First-principles data

Crystal & Space group & System & Functional & Remark & Result \\
\hline
tetragonal Nb$_4$N$_3$ & I4/mmm, tetragonal & vacancy-mediated Ge diffusion, on Nb's site, paired with a vacancy of Nb, rich limits set by the pure elements or spontaneous vacancies, ignoring other compounds & optB86b-vdW on r2SCAN geometries & the same calculation in r2SCAN missed its lab check; diffusion in real samples may be far faster & Nb-rich activation energy for diffusion via equilibrium vacancies 5.12 eV; N-rich activation energy for diffusion via equilibrium vacancies 3.11 eV \\
monoclinic zirconium(IV) oxide & P2$_1$/c, monoclinic & Nb$_{\mathrm{Zr}}$–Sc$_{\mathrm{Zr}}$, charge +1, spin 1/2, about C1 symmetry, nucleus: Zr with 7 O at 2.04 to 2.27 Å, 2.18 Å from the atom with the most spin & HSE06 & a lower, rearranged state exists; the isotropic part is numerically unsure by about 3 MHz; the isotropic part lacks core polarization & isotropic component of the ⁹¹Zr hyperfine tensor 10.6 MHz \\
diamond-cubic germanium & - & In$_{\mathrm{Ge}}$–F$_{\mathrm{i}}$, at the measured lattice, charge 0, C1 but nearly Cs symmetry, local vibrational mode: the 2nd highest of 2 & PBEsol & the cell may be too small & ω$_{harm}$ (64-site cell, 1 k-point) 300 cm⁻¹ \\
NH$_2$/NH-terminated β-Si$_3$N$_4$(0001) (6.0 NH$_2$ nm⁻², 6.0 NH nm⁻²) & - & band of the antisymmetric Si-N stretch of NH bonded to two Si (one mode per cell) at the reacting site after the step N-H* + HfBr4 → N-HfBr3* + HBr, 1.5 nm² cell & PBEsol & the product may have lower forms & average interatomic distance in the bonds that stretch 1.713 Å \\
cubic ordered In$_{0.75}$Al$_{0.25}$As & P-43m, cubic & K$_{\mathrm{In}}$ defect, an ordered alloy, in the growth that favours it most, with chemical potentials relative to the elements of -1.23 eV for K and -0.61 eV for In & r2SCAN+rVV10 with HSE06 band edges + a polaron self-interaction correction & not converged with the cell's size; not checked against measurements & formation energy at the VBM for charge state -1 3.72 eV; E$_{form}$ (E$_F$ at midgap) 3.20 eV \\
HfZrO4 & Pc & S on O's site, polar orthorhombic phase, Hf and Zr in alternate (001) planes, charge -1, spin 1/2, on the O site with 1 Hf and 2 Zr at a mean 2.11 Å, about C1 symmetry, nucleus: Hf with 7 O at 2.06 to 2.24 Å, 3.29 Å from the atom with the most spin & DD-PBE0 on HSE06 geometries & hardly checked against measurements for such a metal; the isotropic part lacks core polarization & A$_{iso}$(¹⁷⁷Hf) 16.1 MHz; ¹⁷⁷Hf anisotropic hyperfine parameter b (A∥ = a + 2b) -0.86 MHz \\
shorted metal/ferroelectric/metal capacitor with a tetragonal BaTiO$_3$ (001) film (space group P4mm) between a SrO-ended SrRuO$_3$(001) bottom contact and an Ag(001) top contact & - & 17 cation planes thick, ending in TiO2, cubic perovskite SrRuO3 and fcc Ag strained to fit the film, abrupt single-domain model, polarized away from the top interface, reached by spontaneous reversal from the opposite polarity, planes counted from the interface that the polarization points away from & r2SCAN+rVV10 & not checked against measurements & out-of-plane polar cation–anion displacement δ$_z$ in cation plane 13 0.15 Å; out-of-plane polar cation–anion displacement δ$_z$ in cation plane 14 0.13 Å; out-of-plane polar cation–anion displacement δ$_z$ in cation plane 15 0.15 Å; out-of-plane polar cation–anion displacement δ$_z$ in cation plane 16 0.14 Å; out-of-plane polar cation–anion displacement δ$_z$ in cation plane 17 0.11 Å \\
a regular Al-O bond near the interface of Al2O3 on Si(001) & - & 1.8 Å into the amorphous Al2O3 from interface 1, the upper (001) face of Si against Al2O3, total charge 0, reaction: Al-O + H2O → Al-OH + H-O & HSE06 & one path at one site in one model; an end point may not be fully relaxed; more than one step, with one saddle converged; not checked against measurements & apparent activation energy relative to the separated neutral site and gas-phase H$_2$O 0.54 eV \\
macedonite (lead(II) titanate) & - & Pd$_{\mathrm{Ti}}$ defect & G0W0@r2SCAN + r2SCAN relaxation energies & less sure for a partly filled d or f shell; the host's gap is unsure; not converged with the cell's size; not checked against measurements & (0/-) CTL above the VBM 1.32 eV; (-/2-) CTL above the VBM 1.55 eV \\
interstitial O near the interface of SiO2 on the polar faces of 4H-SiC & - & 0.7 Å into the amorphous SiO2 from interface 1, the Si face, (0001), of 4H-SiC against SiO2, bonded to 1 C + 1 Si at charge +2, bonded to 1 Si at charge -2 & r²SCAN & one site in one model; the same calculation in HSE06 missed its lab check & effective U for charge state +1 -0.03 eV; effective U for charge state 0 3.03 eV; effective U for charge state -1 -0.30 eV \\
cubic Y2O3 & Ia-3 & Si on Y's site next to a vacancy of O, charge -3, on the Y site with 6 O at 2.25 to 2.33 Å, atom: Si with 1 O at 1.77 Å and 4 Y at 2.82 to 2.99 Å, part of the defect & r2SCAN ΔSCF & such values missed their lab check; the frozen core may make Si's shifts 10 to 20% too large & Si 2p binding energy minus that of silicon substituting for yttrium in charge state +1 -5.27 eV; initial-state component of the Si 2p XPS chemical shift, referenced to silicon substituting for yttrium in the +1 charge state -3.75 eV; core-hole screening contribution to the Si 2p binding-energy shift with respect to substitutional Si_Y with charge +1 -1.52 eV \\
interstitial H near the interface of SiO2 on the polar faces of Al0.25Ga0.75N & - & 3.4 Å into the Al0.25Ga0.75N from interface 1, the metal face, (0001), of Al0.25Ga0.75N against SiO2, bonded to 1 N at charge +1, bonded to 2 Al + 1 Ga at charge -1, Fermi level at the VBM of Al0.25Ga0.75N, against H2 molecules & HSE06 & one site in one model; its depth differs with its charge; not checked against measurements & formation energy, charge state +1 -0.86 eV; formation energy, charge state -1 4.73 eV \\
cubic ruthenium monoaluminide (RuAl) & Pm-3m, cubic & atomic F adsorbate on the (110)-oriented surface, unreconstructed, with the step along [1-11], on the vicinal (5 4 -1) surface with terraces 10.9 Å wide, one F per 10.3 Å of step, with F in the terrace's middle, bonded to 2 Al of the terrace and 1 Ru of the terrace & RPBE on rescaled PBEsol geometries & not checked against measurements & energy relative to the most stable terrace site 0.06 eV \\
ZrO$_2$:Er (Pca2₁, 6.25% cation-site substitution, 1.56% of O sites vacant for charge balance) & - & (111) film at -2% biaxial strain, one quasi-random Zr30Er2O63 cell, uniform polarization reversal through the tetragonal structure & LDA & the same calculation in r2SCAN+rVV10 missed its lab check; real films switch at far lower fields & E$_c$,int from the path's maximum slope, forward direction 10.6 MV/cm; backward intrinsic coercive field (maximum-slope estimate from the switching path) 8.8 MV/cm \\
Hf$_{0.5}$Zr$_{0.5}$O$_2$ in the polar orthorhombic Pca2_1 phase & - & (101) film at -1% biaxial strain, one quasi-random Hf16Zr16O64 cell, uniform polarization reversal through the tetragonal structure & r2SCAN+rVV10 & - & V/N$_{cation}$ at the transition state 33.22 Å³; computed electronic band gap (at the transition state) 4.95 eV \\
the gas-phase silylation Ni(dmap)2 + SiH2Cl2 → Ni(SiHCl2)(dmap) + Hdmap & - & Hdmap: 1-dimethylamino-2-propanol, dmap: 1-dimethylamino-2-propoxide & ωB97M-V//ωB97X-D3(BJ) & not checked against measurements; the saddle lies below the separated products; spin-contaminated; part of the path wasn't followed, so the barrier may be higher & activation enthalpy at 298 K relative to the separated reactants on the singlet surface 67.9 kJ mol⁻¹ \\
product complex of the gas-phase ligand exchange WH2Cp2 + BCl3 → WHCp2Cl + BHCl2 & - & singlet & PW6B95-D3(BJ)//ωB97X-D3(BJ) & not checked against measurements & 298 K enthalpy referenced to the isolated reactants -50.2 kJ mol⁻¹ \\
clean AlSb(110) & - & reaction PH3(g) → PH2* + H* (dissociative adsorption; PH2 goes to the Al atom and H to the Sb atom) at two bonded surface atoms (bare Al and bare Sb), 1.61 nm² cell & RPBE//r2SCAN+rVV10 & not checked against measurements & ΔE$_{ads}$ before reaction (negative if bound) -0.43 eV; reaction energy with the separated reactants as the zero of energy, to the product 0.27 eV; reaction energy at the most stable site found, from separated reactants to product -0.06 eV \\
dissociation step *Mo(PF$_3$)$_6$ → *Mo(PF$_3$)$_5$ + *PF$_3$ on I/Mo(110) with 3.4 I atoms per nm² already on the surface & - & 1.75 nm² cell & rev-vdW-DF2 & this method missed its lab check on clean surfaces' barriers; the barrier may be too high, as the path starts above the reactants' lowest state; only an estimate, as no saddle converged & saddle-point energy with respect to the gaseous reactant 1.12 eV \\
cubic boron nitride (BN) & F-43m, cubic & O$_{\mathrm{N}}$–Va$_{\mathrm{B}}$, charge -1, spin 1/2, about Cs symmetry, nucleus: N with 4 B at 1.56 to 1.59 Å, 2.44 Å from the atom with the most spin, mean of 2 alike & HSE06 & - & ¹⁴N isotropic hyperfine coupling constant 7.62 MHz; ¹⁴N anisotropic hyperfine constant b (A∥ = a + 2b) 2.51 MHz; ¹⁴N nuclear quadrupole coupling constant 0.17 MHz; electric field gradient asymmetry parameter 0.08; integrated spin magnetization in the atom's Voronoi volume 0.039 electrons; l = 0 projected spin population in the atom's PAW sphere 0.003 electrons \\
β-Ga2O3 & C2/m & Ca on Ga's site next to a vacancy of O, on the O site with 3 Ga neighbours at a mean 1.91 Å and the Ga site with 6 O neighbours at a mean 2.00 Å, net spin 1 μB at charge +2 and 0 μB at charge +1, in a metastable form at charge +2 & HISS & such barriers missed their lab check, and real ones can be far lower & E$_b$,n (classical, CC diagram, q = +2 before capture) 1.88 eV; non-radiative electron-capture barrier by Marcus theory, starting from charge state +2 1.70 eV \\
CH$_2$CHC on Ir(100) & - & - & optB88-vdW//rev-vdW-DF2 & the same calculation in rev-vdW-DF2 missed its lab check & ΔE$_{form}$ (ref. CH$_4$(g) and H$_2$(g)) 2.23 eV \\
C & Fd-3m & Be on C's site next to Mg on C's site, charge -1, spin 1/2, about Cs symmetry, nucleus: C with 3 C at 1.49 to 1.50 Å and 1 Mg at 2.01 Å, with the most spin & DD-PBE0 on HSE06 geometries & - & ¹³C isotropic hyperfine parameter a$_{iso}$ 114 MHz; anisotropic ¹³C HFC A$_{aniso}$ (A∥ = A$_{iso}$ + 2A_aniso) 53.3 MHz; integrated spin magnetization in the atom's Voronoi volume 0.453 electrons \\
amorphous In-Ga-Zn-O (In:Ga:Zn = 1:2:1) & - & Zn atom (bonded to 5 O; 3.83 Å from the defect) at interstitial H (charge -1; as H on metal; nearest metals Ga at 1.6 Å, Ga at 1.8 Å, Ga at 2.8 Å, In at 3.0 Å and Ga at 3.2 Å) & LAK on r2SCAN geometries & such values missed their lab check; a learned potential made the glass; usually not the lowest form at this charge & ⁶⁷Zn NMR quadrupolar coupling parameter C_Q 19.0 MHz \\